r2SCAN on HSE06 geometries predicts that N on C's site next to O on C's site in 4H-SiC in P63mc (4H polytype, charge 0, spin 1/2, on the hexagonal site of C and the quasi-cubic site of C, about Cs symmetry, nucleus: C with 4 Si at 1.89 to 1.91 Å, 3.4 Å from the atom with the most spin) (remark: this charge is never the stable one; in a test radical the isotropic part was over 25% off the all-electron value) has a ¹³C isotropic hyperfine parameter a_iso of 13.1 MHz and a b(¹³C) (where A∥ = a + 2b) of 0.34 MHz.
r2SCAN on HSE06 geometries predicts that the (Cuᵢ–C_Si) defect complex in low quartz (SiO₂) (charge 0, spin 1/2, about C2 symmetry, nucleus: C with 2 O at 1.28 Å and 1 Cu at 1.91 Å, part of the defect, 1.91 Å from the atom with the most spin) (remark: in a test radical the isotropic part was over 25% off the all-electron value) has a ¹³C isotropic hyperfine parameter a_iso of 387 MHz and a b(¹³C) (where A∥ = a + 2b) of 17.1 MHz.
HSE06 hybrid DFT predicts that a Cl_C center in C in Fd-3m, cubic (charge 0, spin 3/2, about C2v symmetry, nucleus: C with 3 C at 1.47 to 1.51 Å and 1 Cl at 1.73 Å, 3.03 Å from the atom with the most spin, mean of 2 alike) (remark: the ground state is unsure) has a ¹³C isotropic hyperfine parameter a_iso of 46.5 MHz, a b(¹³C) (where A∥ = a + 2b) of 11.6 MHz, a ∫(ρ↑ − ρ↓) dV over the atom's Voronoi cell of 0.290 electrons, a PAW-sphere s spin population of the atom of 0.024 electrons and a p contribution to the site's PAW-sphere spin magnetisation of 0.179 electrons.
HSE06 hybrid DFT gives a C_O center in hafnium zirconium oxide (HfZrO₄) in Pc, monoclinic (polar orthorhombic phase, Hf and Zr in alternate (001) planes, charge +3, spin 1/2, on the O site with 2 Hf and 2 Zr at a mean 2.19 Å, about C1 symmetry, nucleus: C with 2 O at 1.38 to 1.39 Å, 1 Hf at 2.26 Å and 2 Zr at 2.32 to 2.74 Å, part of the defect and with the most spin) a ¹³C isotropic hyperfine parameter a_iso of 71.5 MHz, a b(¹³C) (where A∥ = a + 2b) of 63.1 MHz, a ∫(ρ↑ − ρ↓) dV over the atom's Voronoi cell of 0.562 electrons, a PAW-sphere s spin population of the atom of 0.021 electrons and a p contribution to the site's PAW-sphere spin magnetisation of 0.314 electrons.